Simulation summary

Q: What does rev-vdW-DF2 give for a thin film exposing the (0001) face of Mg2Pd4Sc3 (about 9 Å thick (on the ordered crystal's own axes))?
A: The calculated band gap is 0.00 eV.

Task: estimate the DFT-PBEsol result for AgAl4Co4Cu3Ni4 (space group Immm).
Answer: mean distance from Ag to its 12 nearest neighbours 2.591 Å

Task: estimate the SevenNet-0 (machine-learned potential) result for Zr5MnSb2 (space group I4/mcm).
Answer: lowest optical phonon at the zone centre (negative if imaginary) 61.14 cm⁻¹

Task: estimate the r2SCAN+SOC result for a Ba dopant on a Hf site in GeHf2 (space group I4/mcm) (1 in 16) (remark: doubtful: it includes the strain energy of another functional's geometry).
Answer: substitution energy 4.35 eV

Q: What does DFT-HSE06 give for a Bi dopant on a Nb site in indium orthoniobate (InNbO4) (space group P2/c) (1 in 4)?
A: The substitution energy is 7.50 eV.

Q: What does DFT-HSE06 give for a 2D sheet of Cd2H2O3?
A: The ionization potential is 4.63 eV.

Task: estimate the DFT-r2SCAN result for Co5Nb (space group Cmmm).
Answer: lattice constant a 3.564 Å, lattice constant b 11.02 Å, lattice constant c 3.577 Å, density 9.165 g/cm³, mean distance to the nearest neighbour 2.459 Å and shortest distance between two atoms 2.422 Å

Q: What does SevenNet-0 (machine-learned potential) give for Al3La3RhSn2 (space group P-62m)?
A: The lowest optical phonon at the zone centre (negative if imaginary) is 47.92 cm⁻¹.